Calculated properties

formula  space group  system  theory  average volume per atom [Å3/atom]
SnS2  Fd-3m, cubic  -  MACE-MPA-0 (machine-learned potential)  24
Nb2CN  Pmm2  -  BLYP  12
LaAgO2  R-3m  -  GGA-PBE  20
MgZnSiGeO6  R3, rhombohedral  -0.5% uniaxial strain along [0001]  GGA-PBE  10